Computed values

Q: What does r2SCAN+rVV10 give for the reaction O-Hf(C5H5)(NMe2)2* → O-HfH(C5H5)(NMe2)* + MeN=CH2 (β-hydride elimination; following O-H* + HfCp(NMe2)3 → O-Hf(C5H5)(NMe2)2* + HNMe2; the grafted Hf is bonded to one O of the surface) on α-cristobalite SiO2(101) with single silanols (one OH per surface Si) at 4.9 per nm² (1.63 nm² supercell)?
A: The ΔE_ZPE of activation is -0.13 eV and the change in the reaction energy on including ZPE, with the products fully separated is -0.21 eV.

Task: estimate the r2SCAN+rVV10 result for the etch step (*Si)2(*SiH)Si(OH) + HCl(g) → (*Si)2(*SiH)SiCl + H2O(g) (HCl replacing OH) on Si(100)-(2×1) with one OH and one H on each dimer, all OH on the same side of the dimer row (1.18 nm² supercell).
Answer: ZPVE correction to the activation barrier from the adsorbed state 0.09 eV, ZPE(TS) − ZPE(separated reactants) 0.15 eV, ZPE correction to E_ads before reaction 0.06 eV and ΔZPE of reaction (separated reactants → separated products) 0.06 eV

Task: estimate the r2SCAN+rVV10 result for the reaction SiHCl3(g) → SiHCl2* + Cl* (dissociative adsorption; the two halves go to the two atoms of one dimer) at whichever two nearby dimer atoms give the lowest path (bare Ge and bare Ge) on clean Ge(001)-(2×1) surface, ε_xx = ε_yy = −3.0% (2.41 nm² supercell).
Answer: difference in zero-point energy between the transition state and the adsorbed state -0.02 eV, zero-point correction to E_TS, with the separated reactants as the zero of energy -0.01 eV, ZPE(adsorbed state before reaction) − ZPE(separated reactants) 0.01 eV and zero-point energy correction to the reaction energy from the separated reactants to the product 0.01 eV